crystal; symmetry; case; functional; result; measured
LuAgGa; P-62m, hexagonal; -; r2SCAN meta-GGA; "elastic shear modulus 44 GPa; E 115 GPa"; -
LaBO3; R-3c; -; DFT (PBE); E_form -3.05 eV atom⁻¹; -
CaCuAs; P6_3/mmc, hexagonal; compare: mixture; DFT-LDA; calculated LDA band gap 0.00 eV; -
LaBeAl3; I4mm, tetragonal; -; r2SCAN meta-GGA; "theoretical density 3.99 g cm⁻³; signed distance to the hull of all other phases (positive above) 1 meV/atom; cohesive energy Ec 4.09 eV atom⁻¹; electronic density of states at the Fermi level N(EF) 0.24 per eV per atom"; -
Ag2MnF4; I4/mmm, tetragonal; -; r2SCAN+U; cell volume per atom 14.7 Å³ per atom; -
CsAlS2; P4222; -; DFT (PBE); cell volume per atom 31.1 Å³ per atom; -
CsTlSnBr6; P4_2/mmc, tetragonal; -; HSEsol; magnetic moment per atom 0.00 μB/atom; -
Pb2PaO4Cl; P4/mmm, tetragonal; -; r2SCAN+rVV10; "elastic shear modulus 40 GPa; E 105 GPa"; -
CoTi2S4; Fd-3m, cubic; -; r2SCAN meta-GGA; calculated E_gap 0.00 eV; -
Tl2SnTe5; I4/mcm, tetragonal; -; r2SCAN meta-GGA; "theoretical density 6.96 g cm⁻³; signed distance to the hull of all other phases (positive above) 5 meV/atom; cohesive energy Ec 2.59 eV atom⁻¹"; density = 7.4 g/cm³ (tetragonal, X-ray density)
C4O2S4; P21/c; -; r2SCAN+D4; E_form -0.14 eV atom⁻¹; -
AgRuF7; C2/m, monoclinic; -; r2SCAN meta-GGA; E_form -1.73 eV atom⁻¹; -